Computed values

At the PBE0-D3(BJ)/SMD//B3LYP-D4 with 12 explicit outer waters level, the acid dissociation [SnCl(OH)<sub>3</sub>(H<sub>2</sub>O)<sub>2</sub>] ⇌ [SnCl(OH)<sub>4</sub>(H<sub>2</sub>O)]⁻ + H⁺ in water (remark: the same calculation in ωB97M-V/SMD missed its lab check; the method's mean absolute error on like measurements is 2.2 log units) shows a pKa at 25 °C of 5.9.